First-principles data

We ran PBEsol+DMFT on Mn2Ni4PtPd (space group Pmmm, no. 47) and found that its largest lasting magnetic moment of any d shell in the paramagnetic regime is 3.719 μB and its max. instantaneous d moment is 3.849 μB.

When CaTlO3 (space group Pm-3m, no. 221) is calculated with optB88-vdW, the DOS near E_F (about ±0.2 eV) is 0.483 states/eV per atom, the polycrystalline shear modulus in the Voigt-Reuss-Hill approximation is 34.46 GPa, the modulus of elasticity (Hill average) is 92.06 GPa, the single-crystal elastic constant C11 is 199.5 GPa, the single-crystal elastic constant C12 is 40.23 GPa and the single-crystal elastic constant C44 is 18.11 GPa.